* SnGe3 (P-4m2): r²SCAN, with independent particles film k at 193 nm 2.43, refractive index n of the film at 193 nm 0.80
* Mn7InN2 (P4/mmm): r²SCAN, with independent particles film k at 193 nm 1.96, refractive index n of the film at 193 nm 1.48, film thickness required to reach an optical density of 3 at 193 nm 55 nm